Calculated properties

Task: estimate the r²SCAN+D3(BJ) result for VPt2Se6 (vanadium platinum selenide) (P-3m1).
Answer: E_form -0.55 eV/atom